First-principles data

Within DFT-PBEsol, Cu4 Hf1 Y1 [P4/mmm] is found to have a density of states within about 0.2 eV of the Fermi level of 0.444 states/eV per atom, a shear modulus (Hill average) of 40.53 GPa, a Young's modulus (Hill average) of 109.0 GPa, an elastic constant C11 of 134.9 GPa, an elastic constant C12 of 106.6 GPa and an elastic constant C13 of 99.31 GPa.

Al5 Mn1 [Amm2] was studied in DFT-r2SCAN, where its volume equals 14.0 Å³ per atom.

Cd2 Mg4 Se5 Te1 [P1] was studied in PET-OMAD-S (machine-learned potential), where its transverse speed of sound in a polycrystal equals 1.744 km/s and its elastic Debye temperature equals 193.2 K.

Rh5 Zn1 [P4/mmm] was studied in DFT-r2SCAN, where its lattice constant a equals 2.707 Å, its lattice constant c equals 11.17 Å, its density equals 11.77 g/cm³, its mean distance to the nearest neighbour equals 2.662 Å and its mean distance from Zn to its 12 nearest neighbours equals 2.668 Å.